At the PBEsol level, the (112) surface plane of Ca₂NiCoN₂ (calcium nickel cobalt nitride) [P4₂/mnm] shows a surface energy of 1.41 J/m2. According to r2SCAN+rVV10, a (101̄1)-oriented TlAg₂IO₆ surface [R3̄] has a surface energy of 0.91 J/m2. At the r²SCAN level, the (031) surface of LiTa3Ir3AlSn2 [Imm2] (remark: may be polar) shows a surface energy of 2.05 J/m2. At the r²SCAN level, the (10-10) surface of Mg19SbC2ON7S2 [P63/mmc] shows a surface energy of 1.05 J/m2. At the r²SCAN level, a (010)-oriented orthorhombic perovskite ScAlO₃ surface shows a surface energy of 1.82 J/m2. At the r²SCAN level, the (111) surface plane of HfZn intermetallic [Pm3̄m] shows a surface energy of 2.10 J/m2. According to r²SCAN, the (211) surface of Mn3NiSi [P213] has a surface energy of 1.86 J/m2. According to r²SCAN, the (011) surface plane of Ni₃Ga₂As (nickel gallium arsenide) [Pnma] (ISPIN = 1) has a surface energy of 1.42 J/m2. At the r2SCAN+rVV10 level, a (102)-oriented CuFe₂GeC₂O₄F₁₂ surface [P1̄] shows a surface energy of 0.56 J/m2. At the r2SCAN+rVV10 level, the (110) surface plane of Rb₂AuBi intermetallic [Cmcm] shows a surface energy of 0.36 J/m2. At the r2SCAN+rVV10 level, a (100)-oriented AsTe surface [P2₁/c] shows a surface energy of 0.19 J/m2. At the r2SCAN+rVV10 level, a (100)-oriented Ga₂Se₂S surface [Cc] (remark: may be polar) shows a surface energy of 0.65 J/m2.